DFT results

With DD-PBE0, we obtain for one added water molecule (whole or as two hydroxyls) in amorphous InGaZnO4 (cooled at 270 K/ps) (remark: a learned potential made the glass; not checked against measurements, and a related check on crystals missed) a standard deviation over sites beside voids of the energy as two hydroxyls less that as the whole molecule of 0.43 eV.